A Zn atom (neighbours O at 1.87, 1.88 and 1.96 Å; nearest metal Zn at 2.86 Å; 2.35 Å from the defect) at an O vacancy (charge +2; the missing O was bonded to 1 Ga and 2 Zn; nearest metals Zn at 2.1 Å, Zn at 2.3 Å, Ga at 2.9 Å, Zn at 3.1 Å and Zn at 3.2 Å) in amorphous In-Ga-Zn-O (In:Ga:Zn = 1:1:4) was studied in HSE06 ΔSCF on r2SCAN geometries (remark: not checked against measurements; a learned potential made the glass; without the cell's charged background, about 0.2 eV higher per unit of positive charge), where its E<sub>B</sub>(Zn 2p) − ⟨E<sub>B</sub>(Zn 2p, defect-free film)⟩ equals 0.75 eV.